Simulation summary

Pb₆Si₃C (space group R3m) by PET-MAD-S 1.6 (machine-learned potential) => C44 17.78 GPa, Voigt-Reuss-Hill Poisson ratio ν_VRH 0.345, isotropic aggregate VP 2.997 km/s, transverse acoustic velocity vT in polycrystalline form 1.458 km/s, ΘD (elastic) 156.8 K
Nb6FeAl2 (space group P-62m) by PET-OMat-S (machine-learned potential) => C44 76.40 GPa, Voigt-Reuss-Hill Poisson ratio ν_VRH 0.320, isotropic aggregate VP 5.962 km/s, transverse acoustic velocity vT in polycrystalline form 3.065 km/s, ΘD (elastic) 396.7 K